When LiV2O4 [Fd-3m] (metal: Li) is calculated with DFT-r2SCAN, the reduction limit against Li is 2.28 V, the capacity for Li of the first step of reduction is 155 mAh/g, the oxidation limit against Li is 2.31 V and the capacity for Li of the first step of oxidation is 54 mAh/g.